DFT results

At the r²SCAN level, Al at the Rh Σ11 (113) symmetric tilt GB with [1-10] tilt axis (fcc) (replacing Rh at the most compressed boundary site, coverage of one solute atom per 0.84 nm²) (remark: this method missed its lab check) shows an E_seg relative to a substitutional site in bulk Rh (negative if bound) of 0.00 eV.